Calculated properties

crystal  space group  system  observed  method  remark  result
BGaSb2  P3m1  neutral gallium-on-antimony antisite (next to 4 B), 32-atom cell  -  r²SCAN  -  mean density of states in a window of roughly ±0.4 eV centred on E_F 0.134 states/eV per atom
ordered Sb2S0.5Se1.5Te  Cm  2D sheet, 1 layer  -  r²SCAN+D3(BJ)  -  enthalpy of formation -0.17 eV per atom
CrGeNb (10-10)  P-62m  17.4 Å film  -  GGA-PBEsol  doubtful  E_surf 2.76 J/m²
CdSiN2  R3m  (11-20) surface, 4.8 Å film  -  MACE-MPA-0+D3(BJ) (machine-learned potential)  -  E_surf 1.08 J/m²
PbTi3 (0001)  P6_3/mmc  4.7 Å film  -  GGA-PBEsol  -  E_surf 1.50 J/m²
CuSe  P4/nmm  sheet, 3 layers  -  PBE+D3  -  work function 5.32 eV
ordered Mg0.5Cd0.5Cl2  C2/m  2D sheet, 2 layers  -  LDA  -  E_vac − E_CBM 4.36 eV
ordered Ge0.5Si0.5O2 (010)  Pmn2_1  8.7 Å film  -  GGA-PBEsol  -  E_vac − E_CBM 5.20 eV
In3AlAsP2Sb  Ima2  -  -  PET-MAD-S 1.6 (machine-learned potential)  -  G_Hill 27.46 GPa; polycrystalline Young's modulus (Hill) 71.23 GPa; highest Γ-point phonon frequency of the simulation cell 389.3 cm⁻¹; E_mix (ref. In3AlP3Sb and In3AlAs3Sb, both Amm2) 0.895 meV atom⁻¹; ν (Hill average) 0.297; theoretical Vickers hardness (H_v, empirical model) 4.146 GPa
GeN4Si2 (010)  P2_1/m  4.4 Å film  -  GGA-PBEsol  -  E_vac − E_CBM 5.31 eV
6R-S2Ta  R3m  2D sheet, 1 layer  -  PBE+D3(BJ)  -  enthalpy of formation -1.05 eV per atom
CdCl6Hf  R3  2D sheet, 2 layers  -  MACE-MPA-0+D3(BJ) (machine-learned potential)  -  energy of cleavage 0.19 J/m²
Co8Ir3Ni3  P3m1  -  -  GGA-PBE  -  lattice constant a 2.604 Å; lattice constant c 28.60 Å
As2In3Sb (11-20)  P3m1  4.4 Å film  -  GGA-PBEsol  -  E_vac − E_CBM 3.68 eV
CN2Ti2V  Immm  -  -  GGA-PBEsol  -  enthalpy of formation -1.42 eV per atom
FeCoPtNi  P4mm  (110) surface, 7.3 Å film  -  LDA  doubtful  mean density of states in a window of roughly ±0.2 eV centred on E_F 1.201 states/eV per atom; highest spin moment of any atom 2.839 Bohr magnetons
ordered AlP0.5As0.25Sb0.25  R3m  -  -  HSE  -  calculated minimum direct band gap 1.369 eV
Si5Sn (11-20)  P3m1  4.0 Å film, hydrogen-capped  -  GGA-PBEsol  -  calculated energy band gap 1.99 eV
BrIn2P  Pmn2_1  2D sheet, 1 layer  -  HSE06@PBE  -  calculated energy band gap 0.63 eV
wurtzite AlN (11-20)  -  9.3 Å film  AlN (P63mc): ionisation energy = 9.5 eV (air-exposed epitaxial film, unchanged after sputter and anneal, synchrotron ARUPS)  GGA-PBE  -  IP 5.85 eV
ZnHg3S2Te2  P3m1  -  -  Stillinger-Weber (force field)  -  V/N 27.8 Å³/atom
CuIn2IrSn2  R-3m  -  -  MACE-MPA-0 (machine-learned potential)  -  lowest optical-branch frequency at the BZ center (negative for an imaginary mode) 50.39 cm⁻¹
O3PdSr2  Immm  neutral palladium self-interstitial, 30-atom cell  -  r²SCAN  -  largest atomic shift in the host crystal 0.559 Å
CoCuAl  F-43m  (110) surface, 5.8 Å film  -  optB86b-vdW  -  calculated energy band gap 0.00 eV